Simulation summary

amorphous SiO$_2$ surface with an OH density of 4.1 nm⁻², reaction O-H* + Si(NCO)4 → O-Si(NCO)3* + HNCO at a full inhibitor layer of (dimethylamino)trimethylsilane (bound by SiMe3(NMe2) + H* → SiC3H9* + C2H7N; 2.8 per nm²), less one molecule per cell,, 1.45 nm² slab cell, gas phase at 10 Pa; transition-state theory on r2SCAN+rVV10 (remark: not checked against measurements; one patch of a glass that a learned potential made; the slab has a lower form; with estimated vibrations); common logarithm of the net per-site reaction rate in s⁻¹ at 150 °C, competition from other reactions ignored: -10.8; common logarithm of the net per-site reaction rate in s⁻¹ at 250 °C, competition from other reactions ignored: -9.3; common logarithm of the net per-site reaction rate in s⁻¹ at 350 °C, competition from other reactions ignored: -8.2
(0001) surface of wurtzite CoO bearing 5.7 bridging OH groups per square nanometre, representing cobalt native oxide, reaction MoO2Cl2 → MoO2Cl* + Cl* at a full inhibitor layer of aniline (bound by aniline + OH* → C6H6N* + H2O; 3.6 per nm²), less one molecule per cell,, 1.40 nm² slab cell, gas phase at 10 Pa; transition-state theory on r2SCAN+rVV10 (remark: not checked against measurements; from a constrained structure, not a true saddle; other bonds change too; the constraint may raise the top; with estimated vibrations); common logarithm of the net per-site reaction rate in s⁻¹ at 250 °C, competition from other reactions ignored: 4.2; common logarithm of the net per-site reaction rate in s⁻¹ at 400 °C, competition from other reactions ignored: 4.2; common logarithm of the net per-site reaction rate in s⁻¹ at 550 °C, competition from other reactions ignored: 4.1
bare Mo(110) surface, reaction MoF6 → MoF4* + F* + F* at a full inhibitor layer of butylphosphonic acid (bound by BuPO3H2 → PC4H10O3* + ½ H2; 5.9 per nm²), 1.54 nm² slab cell, gas phase at 10 Pa; transition-state theory on rev-vdW-DF2//r2SCAN+rVV10 (remark: not checked against measurements; a higher saddle may lie on the way; an inhibitor lifts off the surface, over an unknown barrier; each molecule is taken to wait as the bound ion; from a constrained structure, not a true saddle; includes a rearrangement of the surface; the adsorbed precursor is ionized, so this holds only at about one per cell; the inhibitors move aside, over an unknown barrier; the product can fall back, so it assumes a further step that takes 1 s; the top may be a constrained point on the way into the layer; with estimated vibrations); common logarithm of the net per-site reaction rate in s⁻¹ at 250 °C, competition from other reactions ignored: -33.5; common logarithm of the net per-site reaction rate in s⁻¹ at 400 °C, competition from other reactions ignored: -28.6; common logarithm of the net per-site reaction rate in s⁻¹ at 550 °C, competition from other reactions ignored: -25.6
bare (100) face of TiN, reaction [C4H7O2]* + MoCl5 → Cl* + [C4H7O2]MoCl4* at a full inhibitor layer of butanoic acid (bound by nPrCOOH → C4H7O2* + ½ H2; 5.6 per nm²), 1.78 nm² slab cell, gas phase at 10 Pa; transition-state theory on rev-vdW-DF2//r2SCAN+rVV10 (remark: not checked against measurements; each molecule is taken to wait as the bound ion; from a constrained structure, not a true saddle; the adsorbed precursor is ionized, so this holds only at about one per cell; the final products' energy is unknown; with estimated vibrations); common logarithm of the net per-site reaction rate in s⁻¹ at 250 °C, competition from other reactions ignored: -27.5; common logarithm of the net per-site reaction rate in s⁻¹ at 400 °C, competition from other reactions ignored: -21.8; common logarithm of the net per-site reaction rate in s⁻¹ at 550 °C, competition from other reactions ignored: -18.2
hydroxylated h-La$_2$O$_3$(0001) with 10.0 OH nm⁻², reaction [C4H9S]* + Hf(NMe2)4 → NMe2* + [C4H9S]Hf(NMe2)3 (Hf(NMe2)4 = tetrakis(dimethylamido)hafnium) at a full inhibitor layer of butanethiol (bound by BuSH + OH* → C4H9S* + H2O; 5.8 per nm²), 1.20 nm² slab cell, gas phase at 10 Pa; transition-state theory on rev-vdW-DF2//r2SCAN+rVV10 (remark: not checked against measurements; from a constrained structure, not a true saddle; the final products' energy is unknown; the slab has a lower form; the surface has many forms, and lower ones may exist; with estimated vibrations); common logarithm of the net per-site reaction rate in s⁻¹ at 150 °C, competition from other reactions ignored: -120.7; common logarithm of the net per-site reaction rate in s⁻¹ at 250 °C, competition from other reactions ignored: -99.2; common logarithm of the net per-site reaction rate in s⁻¹ at 350 °C, competition from other reactions ignored: -84.5
bare CoSi2(111), ending in a Si-Co-Si trilayer, reaction C4H9S* → C4H8 + SH* at a full inhibitor layer of butanethiol (bound by BuSH → C4H9S* + H*; 3.6 per nm²), 1.10 nm² cell; transition-state theory on optB88-vdW//r2SCAN+rVV10 (remark: r2SCAN+rVV10 missed its lab check on layers' densities and losses; a higher saddle may lie on the way; a structure isn't fully relaxed; the loss may only thin the layer); common logarithm of the net per-site reaction rate in s⁻¹ at 150 °C, competition from other reactions ignored: -7.0; common logarithm of the net per-site reaction rate in s⁻¹ at 250 °C, competition from other reactions ignored: -2.8; common logarithm of the net per-site reaction rate in s⁻¹ at 350 °C, competition from other reactions ignored: -0.1; common logarithm of the net per-site reaction rate in s⁻¹ at 450 °C, competition from other reactions ignored: 1.8
hydroxylated m-ZrO$_2$($\bar{1}$11), bridging OH coverage 4.5 nm⁻², reaction O-H* + MoO2Cl2 → O-MoO2Cl* + HCl at a full inhibitor layer of butanethiol (bound by BuSH + OH* → C4H9S* + H2O; 3.0 per nm²), 1.33 nm² slab cell, gas phase at 10 Pa; transition-state theory on optB88-vdW//r2SCAN+rVV10 (remark: not checked against measurements; from a constrained structure, not a true saddle; the products lie above the transition state; the separated products may be too high; with estimated vibrations); common logarithm of the net per-site reaction rate in s⁻¹ at 250 °C, competition from other reactions ignored: 1.7; common logarithm of the net per-site reaction rate in s⁻¹ at 400 °C, competition from other reactions ignored: 3.8; common logarithm of the net per-site reaction rate in s⁻¹ at 550 °C, competition from other reactions ignored: 3.3
hydroxylated rutile SnO$_2$ (110) slab with 4.7 terminal OH/nm² and 4.7 bridging OH/nm², reaction O-H* + Ru(EtCp)2 → O-Ru(EtCp)* + EtCpH (Ru(EtCp)2 = bis(ethylcyclopentadienyl)ruthenium) at a full inhibitor layer of (dimethylamino)trimethylsilane (bound by SiMe3(NMe2) + H* → SiC3H9* + C2H7N; 2.3 per nm²), less one molecule per cell,, 1.29 nm² slab cell, gas phase at 10 Pa; transition-state theory on optB88-vdW//r2SCAN+rVV10 (remark: not checked against measurements; from a constrained structure, not a true saddle; sensitive to the slab's thickness; the product can fall back, so it assumes a further step that takes 1 s; with estimated vibrations); common logarithm of the net per-site reaction rate in s⁻¹ at 150 °C, competition from other reactions ignored: -12.7; common logarithm of the net per-site reaction rate in s⁻¹ at 250 °C, competition from other reactions ignored: -11.2; common logarithm of the net per-site reaction rate in s⁻¹ at 350 °C, competition from other reactions ignored: -8.8
bare Ru(0001), reaction Ru(tmm)(CO)3 → C7H5O3Ru* + H* (by C-H scission; Ru(tmm)(CO)3 = tricarbonyl(trimethylenemethane)ruthenium) at a full inhibitor layer of diethyl disulfide (bound by Et2S2 → 2 C2H5S*; 2.5 per nm²), 1.57 nm² cell, gas at 10 Pa; transition-state theory on rev-vdW-DF2//r2SCAN+rVV10 (remark: not checked against measurements; an unconfirmed saddle; assumes that the H is carried off; the inhibitors move aside, over an unknown barrier; with estimated vibrations); common logarithm of the net per-site reaction rate in s⁻¹ at 150 °C, competition from other reactions ignored: -9.8; common logarithm of the net per-site reaction rate in s⁻¹ at 250 °C, competition from other reactions ignored: -8.2; common logarithm of the net per-site reaction rate in s⁻¹ at 350 °C, competition from other reactions ignored: -7.0
amorphous Al$_2$O$_3$ carrying chemisorbed O-Ru(C$_6$H$_6$)(chd·H)* (from Ru(C$_6$H$_6$)(chd) + O-H*, H added to chd), 7.2 OH per nm², reaction Ru(C6H6)(chd·H)* + H2 → Ru(chd·H)(H2)* + C6H6 (with the co-reactant's H-H bond parted), 1.11 nm² slab cell, gas phase at 10 Pa; transition-state theory on ωB97M-V//r2SCAN+rVV10 (remark: not checked against measurements; a higher saddle may lie on the way; a lower path may exist; one patch of a glass that a learned potential made; the slab has a lower form; with estimated vibrations); common logarithm of the net per-site reaction rate in s⁻¹ at 150 °C, competition from other reactions ignored: -8.4; common logarithm of the net per-site reaction rate in s⁻¹ at 250 °C, competition from other reactions ignored: -6.0; common logarithm of the net per-site reaction rate in s⁻¹ at 350 °C, competition from other reactions ignored: -4.4; common logarithm of the net per-site reaction rate in s⁻¹ at 450 °C, competition from other reactions ignored: -3.3
clean p(2×2)-reconstructed Ge(100) surface with asymmetric dimers, reaction PH2(tBu) → PH2* + tBu* (PH2(tBu) = (tert-butyl)phosphine), 1.28 nm² slab cell, gas phase at 10 Pa; transition-state theory on HSE06-D3(BJ)//r2SCAN+rVV10 (remark: r2SCAN+rVV10 missed its lab check on sticking probabilities; a higher saddle may lie on the way; a lower path may exist; a structure isn't fully relaxed; an approximate top, which may be no true saddle; the product may have a lower form; with estimated vibrations); common logarithm of the net per-site reaction rate in s⁻¹ at 150 °C, competition from other reactions ignored: -12.9; common logarithm of the net per-site reaction rate in s⁻¹ at 250 °C, competition from other reactions ignored: -8.0; common logarithm of the net per-site reaction rate in s⁻¹ at 350 °C, competition from other reactions ignored: -5.0; common logarithm of the net per-site reaction rate in s⁻¹ at 450 °C, competition from other reactions ignored: -4.0
amorphous TiO$_2$ surface with 4.1 OH groups per nm² after bis(tert-butylimido)bis(dimethylamido)molybdenum reacts with O-H* to form O-Mo(NtBu)2(NMe2)* and release dimethylamine, reaction Mo(NtBu)2(NMe2)* + H2 → MoH(NtBu)2* + HNMe2 (with further changes of bonds), 1.46 nm² slab cell, gas phase at 10 Pa; transition-state theory on rev-vdW-DF2//r2SCAN+rVV10 (remark: not checked against measurements; one patch of a glass that a learned potential made; other bonds change too; the precursor's own reaction is doubtful); common logarithm of the net per-site reaction rate in s⁻¹ at 150 °C, competition from other reactions ignored: -3.7; common logarithm of the net per-site reaction rate in s⁻¹ at 250 °C, competition from other reactions ignored: -2.7; common logarithm of the net per-site reaction rate in s⁻¹ at 350 °C, competition from other reactions ignored: -1.9; common logarithm of the net per-site reaction rate in s⁻¹ at 450 °C, competition from other reactions ignored: -1.4